1. PdRuSi2Te2 (P21/c): HSE06 hybrid DFT computed band gap 0.24 eV